Within r2SCAN+rVV10, the perovskite phase of PbTiO3 (pseudomorphic (001) layer, equibiaxial strain -3%, crystal symmetry P4mm) (remark: not checked against measurements; functionals give different forms of the perovskite cell) is found to have an avg. bond distance for Pb of 2.617 Å, a minimum Pb bond distance d_min of 2.503 Å, a CN_eff(Pb) of 7.8, a maximum atomic displacement of Pb relative to its ideal position of 0.53 Å, an avg. bond distance for Ti of 1.907 Å and a minimum Ti bond distance d_min of 1.761 Å.
rutile-structured TiO2 with 1 lead substituted for titanium and 1 missing oxygen atom per 8 formula units (most stable configuration found, cell and ions fully relaxed, Cm symmetry) was studied in r2SCAN+rVV10 (remark: not checked against measurements; the rutile cell is partly reconstructed), where its avg. bond distance for Pb equals 2.316 Å, its minimum Pb bond distance d_min equals 2.199 Å, its CN_eff(Pb) equals 4.3, its maximum atomic displacement of Pb relative to its ideal position equals 1.01 Å, its avg. bond distance for Ti equals 1.925 Å and its minimum Ti bond distance d_min equals 1.737 Å.